CuPd2Li3H9 (space group P4/mmm) was studied in DFT (r2SCAN), where its shear elastic modulus equals 43 GPa and its tensile modulus equals 110 GPa.